compound & space group & system & theory & remark & result \\
\hline
hydroxylated monoclinic ZrO2(-111), with 4.5 bridging OH per nm² & - & C atom (in C6H4N3; bonded to H and 2 C; one of 4 alike) of reacted benzotriazole (split into C6H4N3 (on Zr) and H (on O)), coverage 0.75 per nm² & HSE06 ΔSCF on r²SCAN+rVV10 geometries & not checked against measurements; other products may be lower & core-level C 1s binding-energy shift (relative to C bonded to H and 2 C in gaseous benzotriazole, a mean over 4 such atoms) -0.95 eV \\
wurtzite AlN & P63mc & Mg on Al's site next to Zn on Al's site, charge -1, spin 1/2, about Cs symmetry, nucleus: Al with 4 N at 1.86 to 1.90 Å, 1.86 Å from the atom with the most spin, mean of 2 alike & PBEsol on HSE06 geometries & - & quadrupole coupling constant C$_Q$(²⁷Al) 3.32 MHz; spin density integrated over the atom's Voronoi cell 0.001 electrons \\